Formula	Space group	Case	Method	Remark	ZPE-uncorrected E_bind(Cl_i–vacancy) with attraction taken as positive [eV]	Interstitial Cl–vacancy binding energy including zero-point energy (positive = attractive) [eV]
TiB2	P6/mmm	Cl trapped at a vacancy of B, Cl next to 3 B and 6 Ti	r2SCAN meta-GGA	not checked against measurements	6.43	6.47
ZrSi2	Cmcm	Cl trapped at a vacancy of Zr, Cl next to 3 Zr and 7 Si, host Si displaced off the lattice sites	r2SCAN meta-GGA	not checked against measurements	2.26	2.26